Calculated properties

formula & case & method & remark & result \\
\hline
clean Ru(0001) surface & reaction Ru(acac)2(CO)2 → Ru(acac)(CO)2* + acac* (Ru(acac)2(CO)2 = bis(acetylacetonato)dicarbonylruthenium) at a full inhibitor layer of acetic acid (bound by AcOH → C2H3O2* + ½ H2; 7.6 per nm²), cell footprint 1.57 nm² & rev-vdW-DF2//r2SCAN+rVV10 & not checked against measurements; a surface atom is drawn up, over an unknown barrier; from a constrained structure, not a true saddle & transition-state level, with the zero of energy at the separated reactants 7.19 eV; activation energy from the adsorbed state 7.62 eV; change in transition-state energy on inhibition, inhibited minus uninhibited, most favourable site on each surface 9.91 eV \\
clean Cu(111) surface & reaction CoCp(CO)2 → C7H4CoO2* + H* (by C-H scission; CoCp(CO)2 = dicarbonyl(cyclopentadienyl)cobalt), cell footprint 0.88 nm² & rev-vdW-DF2//r2SCAN+rVV10 & r2SCAN+rVV10 missed its lab check on barriers & transition-state level, with the zero of energy at the separated reactants 0.41 eV \\
amorphous MoO3 with 4.1 OH per nm² (a model of molybdenum's native oxide) & reaction O-H* + MoCl5 → O-MoCl4* + HCl at a full inhibitor layer of butylphosphonic acid (bound by BuPO3H2 + OH* → PC4H10O3* + H2O; 3.4 per nm²), less one molecule per cell,, 1.46 nm² cell & HSE06-D3(BJ)//r2SCAN+rVV10 & not checked against measurements; includes a rearrangement of the surface; one patch of a glass that a learned potential made; the reference layer relaxed to a lower form & reaction energy to the fully separated products, referenced to the separated reactants -0.42 eV \\
amorphous HfO2 at an OH density of 6.7 per nm² on which Ru(cymene)(chd) has bound as O-Ru(cymene)(chd·H)* by taking H from a surface O-H* & reaction Ru(cymene)(chd·H)* + H2 → RuH(cymene)* + chd·H2, cell footprint 1.19 nm² & optB88-vdW//r2SCAN+rVV10 & not checked against measurements; one patch of a glass that a learned potential made & adsorbed-product state energy with respect to the isolated reactants 1.01 eV; reaction energy to the fully separated products, referenced to the separated reactants 1.58 eV; byproduct desorption energy, E_des 0.57 eV \\
2×1 reconstruction of Si(100) with one NH2 and one H coadsorbed on each dimer and NH2 at the same end of every dimer in a row & reaction [C4H9S]* + Hf(NMe2)4 → NMe2* + [C4H9S]Hf(NMe2)3 (Hf(NMe2)4 = tetrakis(dimethylamido)hafnium) at a full inhibitor layer of butanethiol (bound by BuSH + NH2* → C4H9S* + NH3; 3.4 per nm²), less one molecule per cell,, cell footprint 1.18 nm² & r2SCAN+rVV10 & not checked against measurements & adsorbed-product state energy with respect to the isolated reactants -0.85 eV \\
amorphous Si2N2O (1.7 NH2/nm², 3.4 OH/nm², 3.4 NH/nm²) & reaction N-H* + Hf(OtBu)4 → N-Hf(OtBu)3* + tBuOH (Hf(OtBu)4 = tetrakis(tert-butoxo)hafnium), supercell area 1.18 nm², p_gas = 10 Pa & transition-state theory on rev-vdW-DF2//r2SCAN+rVV10 & this method missed its lab check on sticking probabilities; a lower, reacted state exists; crowded by its periodic images; its edge-sharing tetrahedra may be unusually reactive; one patch of a glass that a learned potential made; the slab has a lower form; with estimated vibrations & decadic logarithm of the rate coefficient in s⁻¹ for reaction out of the adsorbed state at 250 °C 7.2 \\
bare W(110) & reaction [C6H5N]H* + SiH2(NEt2)2 → [C6H5N]SiH2(NEt2)* + HNEt2 (SiH2(NEt2)2 = bis(diethylamino)silane) at a full inhibitor layer of aniline (bound by aniline → C6H6N* + ½ H2; 2.7 per nm²), 1.48 nm² cell, gas at 10 Pa & transition-state theory on r2SCAN+rVV10 & not checked against measurements; an unconfirmed saddle; with estimated vibrations & log10 A (s⁻¹), reaction from the adsorbed state, 250 °C 12.2; decadic logarithm of the rate coefficient in s⁻¹ for reaction out of the adsorbed state at 250 °C -2.5 \\
low-cristobalite SiO2(101) carrying 4.9 surface-bound NH2 species per nm² & reaction N-H* + HfCp(NMe2)3 → N-Hf(NMe2)3* + CpH (HfCp(NMe2)3 = (cyclopentadienyl)tris(dimethylamido)hafnium), supercell area 1.63 nm², p_gas = 10 Pa & transition-state theory on HSE06-D3(BJ)//r2SCAN+rVV10 & r2SCAN+rVV10 missed its lab check on sticking probabilities; a higher saddle may lie on the way; a lower path may exist; the slab has a lower form; the surface is metastable, as it has a lower form; with estimated vibrations & common logarithm of the net per-site reaction rate in s⁻¹ at 150 °C, competition from other reactions ignored -13.5; common logarithm of the net per-site reaction rate in s⁻¹ at 250 °C, competition from other reactions ignored -11.7; common logarithm of the net per-site reaction rate in s⁻¹ at 350 °C, competition from other reactions ignored -10.5; common logarithm of the net per-site reaction rate in s⁻¹ at 450 °C, competition from other reactions ignored -9.6 \\
Mo(110) with a (2×1) overlayer of 0.5 ML O in threefold hollow sites & MoCl5 adsorbed on a full inhibitor layer of aniline (bound by aniline → C6H6N* + ½ H2; 3.9 per nm²), cell footprint 1.82 nm² & transition-state theory on r2SCAN+rVV10 & not checked against measurements; the adsorbed precursor is ionized, so this holds only at about one per cell; with estimated vibrations & log10(A_des / s⁻¹) for molecular desorption at 400 °C 16.8 \\
Ge(100)-(2×1):H with one H per dimer atom & reaction Ge-H* + MoOCl4 → Ge-MoOCl3* + HCl, cell footprint 1.28 nm² & optB88-vdW//r2SCAN+rVV10 & r2SCAN+rVV10 missed its lab check on barriers; the path was followed in a higher electronic state & transition-state level, with the zero of energy at the separated reactants -0.09 eV \\
amorphous Si3N4 with 4.3 NH2 and 4.3 NH per nm², carrying the product of N-H* + CoCp2 → N-Co(C5H5)* + CpH & reaction Co(C5H5)* + H2 → CoH* + CpH, supercell area 1.16 nm², p_gas = 10 Pa & transition-state theory on rev-vdW-DF2//r2SCAN+rVV10 & not checked against measurements; its edge-sharing tetrahedra may be unusually reactive; one patch of a glass that a learned potential made; the precursor's own reaction is doubtful; the reference surface relaxed to a lower form; the slab has a lower form & Arrhenius activation energy for desorption of the gaseous product at 250 °C 1.01 eV; log10[k_des(product) (s⁻¹)] at 250 °C 7.5; log10 of the probability of reaction per gas-surface collision at 250 °C -12.6 \\
TiN(111) covered by a complete O layer continuing the N sublattice, with H on one third of the O atoms & reaction O-H* + Ru(PhEt)(Et-chd) → O-Ru(PhEt)(Et-chd·H)* (Ru(PhEt)(Et-chd) = (1-ethyl-1,4-cyclohexadiene)(ethylbenzene)ruthenium), supercell area 0.93 nm², p_gas = 10 Pa & transition-state theory on rev-vdW-DF2//r2SCAN+rVV10 & this method missed its lab check on sticking probabilities; a higher saddle may lie on the way; crowded by its periodic images; the product can fall back, so it assumes a further step that takes 1 s; with estimated vibrations & common logarithm of the net per-site reaction rate in s⁻¹ at 150 °C, competition from other reactions ignored -15.0; common logarithm of the net per-site reaction rate in s⁻¹ at 250 °C, competition from other reactions ignored -15.4; common logarithm of the net per-site reaction rate in s⁻¹ at 350 °C, competition from other reactions ignored -15.7; common logarithm of the net per-site reaction rate in s⁻¹ at 450 °C, competition from other reactions ignored -15.9 \\
Si0.5Ge0.5(100) with OH on each dimer's Si and H on its Ge, on alternate sides of the row & reaction O-H* + Ru(EtCp)2 → O-Ru(EtCp)* + EtCpH (Ru(EtCp)2 = bis(ethylcyclopentadienyl)ruthenium), cell footprint 1.22 nm² & rev-vdW-DF2//r2SCAN+rVV10 & not checked against measurements; one random arrangement of the alloy & adsorbed-product state energy with respect to the isolated reactants 0.33 eV; reaction energy to the fully separated products, referenced to the separated reactants 1.96 eV; ΔE_rxn (separated reactants → separated products, surface annealed) 1.35 eV; byproduct desorption energy, E_des 1.63 eV \\
OH-terminated amorphous Al2O3 (7.2 OH nm⁻²) & reaction [C2H5O]* + Mo(NtBu)2(NMe2)2 → NMe2* + [C2H5O]Mo(NtBu)2(NMe2) (Mo(NtBu)2(NMe2)2 = bis(tert-butylimido)bis(dimethylamido)molybdenum) at a full inhibitor layer of ethanol (bound by EtOH + OH* → C2H5O* + H2O; 5.4 per nm²), less one molecule per cell,, supercell area 1.11 nm², p_gas = 10 Pa & transition-state theory on rev-vdW-DF2//r2SCAN+rVV10 & not checked against measurements; from a constrained structure, not a true saddle; one patch of a glass that a learned potential made; the constraint may raise the top; the slab has a lower form; with estimated vibrations & log10 of the probability of reaction per gas-surface collision at 250 °C -20.6 \\
OH-terminated wz-CoO(0001), 5.7 bridge-bonded OH per nm², a model for cobalt's native oxide & reaction MoO2Cl2 → MoO2Cl2* (between the inhibitors) at a full inhibitor layer of 3-hexyne (bound by hexyne + H* → C6H11*; 2.8 per nm²), less one molecule per cell,, supercell area 1.40 nm², p_gas = 10 Pa & transition-state theory on HSE06-D3(BJ)//r2SCAN+rVV10 & not checked against measurements; a lower path may exist; a surface atom is drawn up, over an unknown barrier; from a constrained structure, not a true saddle; the reference layer relaxed to a lower form; the top may be a constrained point on the way into the layer; with estimated vibrations & common logarithm of the net per-site reaction rate in s⁻¹ at 250 °C, competition from other reactions ignored -3.6; common logarithm of the net per-site reaction rate in s⁻¹ at 400 °C, competition from other reactions ignored 0.2; common logarithm of the net per-site reaction rate in s⁻¹ at 550 °C, competition from other reactions ignored -0.3 \\
Mo(C6H6)* on a-TiO2 (4.1 OH/nm², formed via Mo(C6H6)2 → Mo(C6H6)* + C6H6) & reaction Mo(C6H6)* + H2 → Mo(H2)* + C6H6 (with the co-reactant's H-H bond parted), supercell area 1.46 nm², p_gas = 10 Pa & transition-state theory on optB88-vdW//r2SCAN+rVV10 & not checked against measurements; a lower path may exist; a spin crossing wasn't calculated; one patch of a glass that a learned potential made; the adsorbed product is no minimum; the precursor's own reaction is doubtful & common logarithm of the net per-site reaction rate in s⁻¹ at 150 °C, competition from other reactions ignored -7.3; common logarithm of the net per-site reaction rate in s⁻¹ at 250 °C, competition from other reactions ignored -4.4; common logarithm of the net per-site reaction rate in s⁻¹ at 350 °C, competition from other reactions ignored -2.6; common logarithm of the net per-site reaction rate in s⁻¹ at 450 °C, competition from other reactions ignored -1.5 \\
bare CoSi2(111), ending in a Si-Co-Si trilayer & reaction HfCl4 → HfCl3* + Cl* at a full inhibitor layer of (dimethylamino)trimethylsilane (bound by SiMe3(NMe2) → SiC5H14N* + H*; 2.7 per nm²), less one molecule per cell,, 1.10 nm² cell & r2SCAN+rVV10 & - & Bader charge of the reacting Hf atom at the transition state 2.23 e; Bader charge of the reacting Cl atom at the transition state -0.59 e \\
amorphous WO3 with 4.1 OH/nm² (native-oxide model for W) after O-H* + MoO2Br2 → O-MoO2Br* + HBr & H2 adsorbed, cell footprint 1.46 nm² & transition-state theory on rev-vdW-DF2//r2SCAN+rVV10 & not checked against measurements; one patch of a glass that a learned potential made & Arrhenius activation energy of molecular desorption at 250 °C 0.02 eV; base-10 logarithm of the rate constant for desorption of the intact molecule in s⁻¹ at 150 °C 12.3; base-10 logarithm of the rate constant for desorption of the intact molecule in s⁻¹ at 250 °C 12.4; base-10 logarithm of the rate constant for desorption of the intact molecule in s⁻¹ at 350 °C 12.4; base-10 logarithm of the rate constant for desorption of the intact molecule in s⁻¹ at 450 °C 12.4 \\
hydroxylated monoclinic ZrO2(-111), with 4.5 bridging OH per nm², carrying the product of O-H* + Ru(PhEt)(Et-chd) → O-Ru(PhEt)(Et-chd·H)* & reaction Ru(PhEt)(Et-chd·H)* + H2 → RuH(PhEt)(Et-chd·H)* + H* (with that H on an atom that held the fragment), cell footprint 1.33 nm² & ωB97M-V//r2SCAN+rVV10 & not checked against measurements; the reference surface relaxed to a lower form; the surface rearranged as it relaxed & reaction energy to the adsorbed products relative to the separated reactants (annealed surface) -0.50 eV \\
H/4H-SiC(0001) (one H on every first-layer Si) & reaction Si-H* + MoCl5 → Si-Cl* + MoHCl4, supercell area 0.98 nm², p_gas = 10 Pa & transition-state theory on rev-vdW-DF2//r2SCAN+rVV10 & this method missed its lab check on sticking probabilities; on the hexagonally stacked one of this polytype's two terraces & common logarithm of the net per-site reaction rate in s⁻¹ at 150 °C, competition from other reactions ignored -13.7; common logarithm of the net per-site reaction rate in s⁻¹ at 250 °C, competition from other reactions ignored -11.3; common logarithm of the net per-site reaction rate in s⁻¹ at 350 °C, competition from other reactions ignored -9.6; common logarithm of the net per-site reaction rate in s⁻¹ at 450 °C, competition from other reactions ignored -8.3 \\
bare cubic-phase TaN(100) with a distortion & reaction Mo(C6H6)2 → C12H11Mo* + H* (by C-H scission, on the surface's metal atoms), supercell area 1.54 nm², p_gas = 10 Pa & transition-state theory on rev-vdW-DF2//r2SCAN+rVV10 & this method missed its lab check on sticking probabilities; a lower, reacted state exists; a structure isn't fully relaxed; its electronic state is in doubt; the ideal slab's distortion is peculiar to this cell; the saddle may be that of another motion; with estimated vibrations & decadic logarithm of the rate coefficient in s⁻¹ for reaction out of the adsorbed state at 250 °C -4.4 \\